DFT results

With PBE0-D3(BJ)//ωB97X-D3(BJ), we obtain for gaseous CHF2Br (name: bromodifluoromethane) (remark: not checked against measurements) an adiabatic electron affinity (the anion is in loosely held pieces) of 0.87 eV.

Calculations on Pca2₁ ZrO₂ with 6.25% Al on cation sites, compensated by vacancies on 1.56% of O sites (film constrained in plane to the (001) net of the polar phase, biaxially strained by +2%, own lowest-energy orientation, alloy modeled by one Zr₃₀Al₂O₆₃ SQS) with PBEsol (remark: not checked against measurements; the polar phase is strongly distorted) yield an energy relative to the polar Pca21 film of -10.1 meV per formula unit.

Calculations on the reaction AlMe3 → C3H8Al* + H* (by C-H scission; AlMe3 = trimethylaluminium) at a full inhibitor layer of acetic acid (bound by AcOH → C2H3O2* + ½ H2; 7.6 per nm²), less one molecule per cell, on bare Ru(0001) slab (A = 1.57 nm², P = 10 Pa) with transition-state theory on r2SCAN+rVV10 (remark: not checked against measurements; an unconfirmed saddle; the inhibitors move aside, over an unknown barrier; with estimated vibrations) yield a Arrhenius activation energy of the reaction from the adsorbed state (250 °C) of 0.23 eV, a log10 of the prefactor of the reaction from the adsorbed state in s⁻¹ (250 °C) of 13.1, a log10 of the rate constant of the reaction from the adsorbed state in s⁻¹ (250 °C) of 10.9, a log10 of the reverse rate constant in s⁻¹ (250 °C) of 5.9 and a log10 of the reaction probability per collision (250 °C) of -0.8.

Calculations on O_i near the a-HfO₂/a-InGaZn₄O₇ interface (0.5 Å into the amorphous InGaZn4O7 from interface 1, bonded to 1 Ga + 1 Hf + 1 O at charge 0, bonded to 1 Ga + 1 Hf + 2 Zn at charge -2) with HSE06 (remark: one site in one model) yield a net spin moment (charge state -1) of 1 μB, a length of the O atom's shortest bond, to Ga (charge state -1) of 1.929 Å, an intrinsic atomic orbital (IAO) charge of the O atom (charge state -1) of -0.84 e and a largest Hirshfeld spin of one atom, on O (charge state -1) of 0.56 μB.